DFT results

PBEsol run on In8Al2P8BiSb (Pm), +1% biaxial strain in the (010) plane finished: V/N = 26.7 Å³/atom
PBEsol run on K2MgPbI6 (Fm-3m) finished: E_f = -1.18 eV atom⁻¹
r2SCAN run on Cd3Al2P4 (C2/c, #15) finished: V/N = 22.0 Å³/atom
r2SCAN run on Li3SbO4 (C2/m) finished: E_f = -2.07 eV atom⁻¹
r2SCAN+D3(BJ)-ATM run on Sc2InS (R-3m, #166), -3% uniaxial strain along [1-100] finished: near-Fermi-level density of states (DOS, window half-width ≈ 0.2 eV) = 0.481 states/eV per atom, average Fermi velocity = 4.206 10⁵ m/s, strain energy = 5.927 meV per atom, longitudinal stress in uniaxial tension (+) or compression (−) = -3.138 GPa
MS1 run on TaNb (P4/nmm) finished: V/N = 17.7 Å³/atom
PBEsol run on Ba2InO3F (P4/nmm, #129) finished: effective mass of electrons = 0.36 m_e
SCAN run on Fe3Se3S (R-3m) finished: near-Fermi-level density of states (DOS, window half-width ≈ 0.4 eV) = 0.867 states/eV per atom, spin polarization near EF = -15.74 %, maximum local spin moment = 3.016 Bohr magnetons
PBEsol run on K2Au2ZrTe4 (P2, #3), C222 order with 50% unlike pairs finished: D_calc = 6.357 g/cc, average nearest-neighbor distance = 2.945 Å
HSE06 run on Rb2SCl4Br2 (I4/mmm) finished: V/N = 30.1 Å³/atom
LDA run on Sn2As2Se5 (P-3m1, #164), P-3m1 order with 14% unlike pairs (remark: doubtful: it includes the strain energy of another functional's geometry) finished: energy relative to the P-3m1 ordering with 29% unlike pairs = 25.34 meV per atom
MACE-MPA-0 (machine-learned potential) run on Hf7ZrC2N2 (Pmm2) finished: lowest optical phonon frequency at Γ (imaginary shown as negative) = 26.44 cm-1